## α-cristobalite SiO2(101) with 4.9 Si-H per nm², surface Si atom (bonded to 4 O; 1.5 Å below the surface's top heavy atom; one of 4 alike)
HSE06 ΔSCF on r2SCAN+rVV10 geometries results
remark: its lab check passed, but had no case like this
Si 2p3/2 binding energy (referenced to the vacuum level, calibrated to one measured line): 108.34 eV